Computed values

Q: What does r²SCAN+rVV10 with independent particles and HSE06's gap, at long wavelengths give for KAcSn2O6 (space group I-42m) (gap: HSE06, wavelength: 589, thickness: 500)?
A: The independent-particle refractive index in the long-wavelength limit is 1.96 and the long-wavelength birefringence in the independent-particle approximation is 0.011.

Task: estimate the r²SCAN+rVV10 with independent particles and G0W0's gap, at long wavelengths result for Rb$_{2}$TeSe$_{4}$ (space group C2/m, No. 12) (gap: G0W0, wavelength: 589, thickness: 500).
Answer: independent-particle refractive index in the long-wavelength limit 2.67 and long-wavelength birefringence in the independent-particle approximation 0.427

Task: estimate the r²SCAN with independent particles and HSE06's gap, at long wavelengths result for NaSbS$_{2}$ (space group Pc, No. 7) (gap: HSE06, wavelength: 589, thickness: 500).
Answer: independent-particle refractive index in the long-wavelength limit 2.89 and long-wavelength birefringence in the independent-particle approximation 0.478

Q: What does r²SCAN+D4 with independent particles and HSE06's gap, at long wavelengths give for (POCl$_{3}$)(Cl$_{2}$) (space group Pc, No. 7) (gap: HSE06, wavelength: 589, thickness: 500)?
A: The independent-particle refractive index in the long-wavelength limit is 1.65 and the long-wavelength birefringence in the independent-particle approximation is 0.147.

Q: What does r²SCAN with independent particles and G0W0's gap, at long wavelengths give for MgIn2S4 (space group Imma) (gap: G0W0, wavelength: 450, thickness: 500)?
A: The independent-particle refractive index in the long-wavelength limit is 2.39 and the long-wavelength birefringence in the independent-particle approximation is 0.028.

Task: estimate the r²SCAN with independent particles and HSE06's gap, at long wavelengths result for Ca$_{2}$HgTeO$_{6}$ (space group P$\bar{1}$, No. 2) (gap: HSE06, wavelength: 589, thickness: 500).
Answer: independent-particle refractive index in the long-wavelength limit 1.99 and long-wavelength birefringence in the independent-particle approximation 0.113

Q: What does r²SCAN with independent particles and HSE06's gap, at long wavelengths give for Na$_{2}$ZrWN$_{4}$ (space group I$\bar{4}$, No. 82) (gap: HSE06, wavelength: 589, thickness: 500)?
A: The independent-particle refractive index in the long-wavelength limit is 2.29 and the long-wavelength birefringence in the independent-particle approximation is 0.098.

Q: What does r²SCAN with independent particles and HSE06's gap, at long wavelengths give for Li$_{2}$SrMg(PO$_{4}$)$_{2}$ (space group P$\bar{3}$, No. 147) (gap: HSE06, wavelength: 589, thickness: 500)?
A: The independent-particle refractive index in the long-wavelength limit is 1.64 and the long-wavelength birefringence in the independent-particle approximation is 0.000.

Task: estimate the r²SCAN+rVV10 with independent particles and HSE06's gap, at long wavelengths result for NaSn$_{3}$SbTe$_{5}$ (space group R3m, No. 160) (gap: HSE06, wavelength: 589, thickness: 500).
Answer: independent-particle refractive index in the long-wavelength limit 5.32 and long-wavelength birefringence in the independent-particle approximation 0.504

As measured, FeO (Fm-3m) has a refractive index of 2.32 (at 589 nm, approximate value).
Q: What does r²SCAN+U with independent particles and HSE06's gap, at long wavelengths give for FeO (space group C2/m) (gap: HSE06, wavelength: 589, thickness: 500)?
A: The independent-particle refractive index in the long-wavelength limit is 1.79 and the long-wavelength birefringence in the independent-particle approximation is 0.102.

As measured, BaF2 (Fm-3m) has a refractive index of 1.474 (CaF2 structure, at 589 nm).
Task: estimate the r²SCAN with independent particles and HSE06's gap, at long wavelengths result for fluorite-type BaF$_{2}$ (gap: HSE06, wavelength: 220, thickness: 500).
Answer: independent-particle refractive index in the long-wavelength limit 1.50 and long-wavelength birefringence in the independent-particle approximation 0.000

Q: What does r²SCAN+rVV10 with independent particles and HSE06's gap, at long wavelengths give for K$_{2}$P$_{2}$S$_{6}$ (space group Immm, No. 71) (gap: HSE06, wavelength: 589, thickness: 500)?
A: The independent-particle refractive index in the long-wavelength limit is 2.11 and the long-wavelength birefringence in the independent-particle approximation is 0.208.

Q: What does r²SCAN with independent particles and HSE06's gap, at long wavelengths give for K$_{2}$HfS$_{3}$ (space group C2/m, No. 12) (gap: HSE06, wavelength: 589, thickness: 500)?
A: The independent-particle refractive index in the long-wavelength limit is 2.22 and the long-wavelength birefringence in the independent-particle approximation is 0.078.

Task: estimate the r²SCAN+rVV10 with independent particles and HSE06's gap, at long wavelengths result for KLu$_{2}$AuO$_{4}$ (space group P$\bar{3}$m1, No. 164) (gap: HSE06, wavelength: 589, thickness: 500).
Answer: independent-particle refractive index in the long-wavelength limit 2.12 and long-wavelength birefringence in the independent-particle approximation 0.136

Q: What does r²SCAN with independent particles and HSE06's gap, at long wavelengths give for K$_{2}$CaSnO$_{4}$ (space group P2/m, No. 10) (gap: HSE06, wavelength: 589, thickness: 500)?
A: The independent-particle refractive index in the long-wavelength limit is 1.80 and the long-wavelength birefringence in the independent-particle approximation is 0.054.

Task: estimate the r²SCAN+rVV10 with independent particles and G0W0's gap, at long wavelengths result for MgIn$_{2}$Se$_{4}$ (space group C2/m, No. 12) (gap: G0W0, wavelength: 589, thickness: 500).
Answer: independent-particle refractive index in the long-wavelength limit 2.45 and long-wavelength birefringence in the independent-particle approximation 0.051

Task: estimate the r²SCAN with independent particles and HSE06's gap, at long wavelengths result for LiBaAsP$_{6}$ (space group P2$_{1}$/m, No. 11) (gap: HSE06, wavelength: 589, thickness: 500).
Answer: independent-particle refractive index in the long-wavelength limit 2.76 and long-wavelength birefringence in the independent-particle approximation 0.107

Task: estimate the r²SCAN with independent particles and HSE06's gap, at long wavelengths result for LaB2O4Cl (space group C2) (gap: HSE06, wavelength: 589, thickness: 500).
Answer: independent-particle refractive index in the long-wavelength limit 1.75 and long-wavelength birefringence in the independent-particle approximation 0.043

In experiments on BaSe (Fm-3m), the refractive index is 2.26 (at 589 nm).
Q: What does r²SCAN+rVV10 with independent particles and G0W0's gap, at long wavelengths give for BaSe (space group Cmcm, No. 63) (gap: G0W0, wavelength: 589, thickness: 500)?
A: The independent-particle refractive index in the long-wavelength limit is 2.25 and the long-wavelength birefringence in the independent-particle approximation is 0.043.

Task: estimate the r²SCAN with independent particles and HSE06's gap, at long wavelengths result for SrHgO$_{2}$ (space group C2/c, No. 15) (gap: HSE06, wavelength: 589, thickness: 500).
Answer: independent-particle refractive index in the long-wavelength limit 1.94 and long-wavelength birefringence in the independent-particle approximation 0.244

Q: What does r²SCAN+rVV10 with independent particles and HSE06's gap, at long wavelengths give for NaHS (space group P21/m) (gap: HSE06, wavelength: 589, thickness: 500)?
A: The independent-particle refractive index in the long-wavelength limit is 1.82 and the long-wavelength birefringence in the independent-particle approximation is 0.025.

Q: What does r²SCAN+rVV10 with independent particles and HSE06's gap, at long wavelengths give for YHgBr$_{3}$ (space group P$\bar{3}$, No. 147) (gap: HSE06, wavelength: 589, thickness: 500)?
A: The independent-particle refractive index in the long-wavelength limit is 2.19 and the long-wavelength birefringence in the independent-particle approximation is 0.252.

Task: estimate the r²SCAN+rVV10 with independent particles and HSE06's gap, at long wavelengths result for MgCdI$_{4}$ (space group Cm, No. 8) (gap: HSE06, wavelength: 589, thickness: 500).
Answer: independent-particle refractive index in the long-wavelength limit 1.98 and long-wavelength birefringence in the independent-particle approximation 0.042

Q: What does r²SCAN+U with independent particles and r²SCAN+U's gap, at long wavelengths give for Na$_{5}$Co$_{2}$F$_{12}$ (space group P1, No. 1) (gap: own, wavelength: 589, thickness: 500)?
A: The independent-particle refractive index in the long-wavelength limit is 1.59 and the long-wavelength birefringence in the independent-particle approximation is 0.061.